1. Fe3InSn2 (P6/mmm), (30-31) surface: r²SCAN surface energy σ 1.19 J/m²